Simulation summary

r2SCAN gives interstitial N in monoclinic HfO2 (P21/c) (charge +1) (remark: such values missed their lab check) an initial-state O 1s binding-energy shift from the perfect crystal (one atom 1.5 Å from the defect's centre, the lower in value of 2 sorts there) of 2.35 eV, an initial-state O 1s binding-energy shift from the perfect crystal (one atom 1.5 Å from the defect's centre, the higher in value of 2 sorts there) of 2.41 eV, an initial-state O 1s binding-energy shift from the perfect crystal (one atom 2.4 Å from the defect's centre) of 0.22 eV, an initial-state O 1s binding-energy shift from the perfect crystal (one atom 2.5 Å from the defect's centre) of 0.09 eV, an initial-state O 1s binding-energy shift from the perfect crystal (one atom 2.7 Å from the defect's centre) of 0.10 eV and an initial-state O 1s binding-energy shift from the perfect crystal (one atom 2.8 Å from the defect's centre) of 0.21 eV.